DFT results

DFT-PBEsol predicts that Ag4Ga4TeSSe6 (space group P1) (remark: doubtful: the cell and its end members may not have kept one structure) has a mixing enthalpy with respect to P1 Ag$_{2}$Ga$_{2}$SSe$_{3}$ and P1 Ag$_{2}$Ga$_{2}$TeSe$_{3}$ of -15.19 meV atom⁻¹.